First-principles data

When ScBi₂Rb₃O₆ (P3̄m1, trigonal) is calculated with r²SCAN, the heat of formation is -1.92 eV per atom.

When β-GeSe2 (P21/c) is calculated with r2SCAN+D4, the volume is 29.9 Å3/atom.

We ran r²SCAN on Y₂LiSbO₆ (R3, rhombohedral) and found that its mass per unit volume is 5.12 g/cm3, its energy relative to the most stable decomposition products is 117 meV atom⁻¹ and its E_coh is 5.74 eV per atom.

We ran HSE06 on Nb₃CsO₈ (P1̄, triclinic) and found that its magnetization M is 0.00 μB per atom.